Computed values

## BeCuGaSe₃ [Cm]
PBEsol results
elastic Debye temperature: 318.3 K

## AgCu₂TiS₄ [I4̄2m], substitutional chlorine on the sulfur site, 1 out of 16
LDA results
density of states within about 0.4 eV of the Fermi level: 0.578 states/eV per atom

## CaAu2In [P63/mmc], (10-10) surface, 4.1 Å film
r2SCAN results
mean distance to the nearest neighbour: 2.854 Å
distance between the film's outermost nuclei: 2.741 Å
shortest distance between two atoms: 2.819 Å

## LaPdAuSn₂ [P4/nmm], (100) face, t_film = 4.6 Å
r2SCAN results
computed band gap: 0.00 eV